Calculated properties

When BiP₅Y₆ in C2/m is calculated with HSE06 (remark: doubtful: it includes the strain energy of another functional's geometry), the ΔHf is -1.69 eV/atom.

We ran r2SCAN on the (010) surface of Li2TlCl3 in Immm (7.7 Å film) and found that its electron affinity (EA) is 2.76 eV.

When Cu₃NiSi₂Sr₂ in P3m1 is calculated with PBEsol, the V/N is 18.8 Å^3/atom.

When the (100) surface plane of O₂Sr in Immm (6.3 Å film) is calculated with HISS, the electron affinity (EA) is 0.80 eV.

We ran r2SCAN+SOC on a neutral vacant Au site in AuCNb₂ in R3̄m (28-atom cell) and found that its density of electronic states g(E) within roughly 0.4 eV on either side of the Fermi level is 0.519 states/eV per atom.

When a Si dopant on a C site in CCr₂N₃W₂ in P6̄m2 (1 in 4) is calculated with PET-OMAD-S (machine-learned potential), the substitutional energy is 1.39 eV.

When the (001) surface plane of PtSeTe in P2₁/m (13.6 Å film) is calculated with PBEsol, the surface energy is 0.82 J/m2.

We ran HSE06+D3(BJ) on a neutral W-on-Mo antisite defect (site 2 of 2) in Mo₂S₈TaW in Pm (24-atom cell, from the pure elements) (remark: doubtful: it includes the strain energy of another functional's geometry) and found that its E_f is 0.16 eV.

We ran PBEsol on AlCuW in P3₁12 and found that its density of electronic states g(E) within roughly 0.2 eV on either side of the Fermi level is 0.627 states/eV per atom.

When an In dopant on a Si site (next to 3 Co and 1 Ni) in CoNiSi₃Ta in R3m (1 in 12) is calculated with r2SCAN+SOC, the substitutional energy is 2.23 eV.

We ran HSE06 on the (110) surface plane of Au₄Sc₅Zr in P4/mmm (9.3 Å film) and found that its E_vac − EF is 3.57 eV.

We ran r2SCAN on Zn substituting for Pd in Nb2Pd4InGa in Pmmm (1 in 16) and found that its a-axis length is 2.904 angstrom, its cell length b is 5.822 angstrom, its lattice parameter c is 7.595 angstrom, its ⟨dNN⟩ (dopant site, 12-fold coordination) is 2.833 angstrom and its ΔV/V (per-atom volumes) is 0.121 %.

When Zn2AlInN2O2 in Pc is calculated with mBEEF, the me* is 0.20 mₑ.

In the lab, the (110) surface of TeZn (F-43m) shows a surface energy of 0.56 J/m² ((110) face, fracture energy, fracture experiments). When the (110) surface plane of TeZn (17.1 Å film) is calculated with r2SCAN, the surface energy is 0.32 J/m2.

We ran PBEsol on the (110) surface of TiTaMoRh in F-43m (4.4 Å film) and found that its density of electronic states g(E) within roughly 0.2 eV on either side of the Fermi level is 0.759 states/eV per atom.

We ran r2SCAN on Al₂Co₃Mn in P4/mmm and found that its ΔHf is -0.41 eV/atom.

When an In dopant on a Pd site in CsCl-type MnPd (1 in 16) is calculated with PBEsol (remark: not the ground state; doubtful), the substitutional energy is 0.73 eV.

When a Co dopant on an Al site in AlV₃ in Pm3̄n (1 in 8) is calculated with PBEsol+DMFT, the maximum PM-phase persistent d-shell moment is 0.434 Bohr magnetons and the max. d-shell μ_inst is 1.945 Bohr magnetons.

When the (100) surface plane of CNaNpO₅ in Pmn2₁ (9.7 Å film) is calculated with HISS, the total magnetic moment per atom is 0.25 Bohr magnetons per atom.

When Ti2TaSi4Ge2 in C2 is calculated with PBEsol, the density of electronic states g(E) within roughly 0.4 eV on either side of the Fermi level is 0.322 states/eV per atom, the Voigt–Reuss–Hill shear modulus is 131.3 GPa, the isotropic Young's modulus in the Voigt–Reuss–Hill (VRH) scheme is 309.0 GPa, the max. Γ phonon freq. (computed cell) is 385.3 1/cm, the alloy formation enthalpy from the C222 parent compounds Ti₂TaGe₆ and Ti₂TaSi₆ is 14.06 meV/atom and the ν (Hill average) is 0.177.

When Mo₂NbSSe₅ in Cm is calculated with SCAN+rVV10 (remark: doubtful: it includes the strain energy of another functional's geometry), the ΔHf is -0.82 eV/atom.

We ran AM05 on a Ni dopant on a Co site in CoNbSi in F4̄3m (1 in 16) (remark: doubtful) and found that its total magnetization of the cell is 0.359 Bohr magnetons and its largest atomic spin magnetic moment is 0.027 Bohr magnetons.

When a Cl dopant on a Se site (site 2 of 3) in Rb₂SSb₂Se₃ in P1 (1 in 12) is calculated with HSE06, the calculated largest spacing between adjacent energy levels near the Fermi level is 1.450 eV, the calculated electronic gap between occupied and empty levels is 1.450 eV, the total magnetization of the cell is 1 Bohr magnetons and the largest atomic spin magnetic moment is 0.312 Bohr magnetons.

We ran PBEsol on C₄Hf₂NbW in C2/m and found that its bulk modulus is 303 GPa.